A (11-20) slab of C1 Ge1 Si2 (space group P3m1, trigonal) (film 5.1 angstroms in thickness) was studied in DFT-PBE, where its work function equals 4.9 eV.
Within DFT (r2SCAN), a slab model of the (110) surface of Ag1 Cu1 Pt1 Zn1 (film thickness ~9 Å, plane indexed on the ordered lattice, Au replacing the outermost Ag atoms) is found to have a work function of 5.0 eV.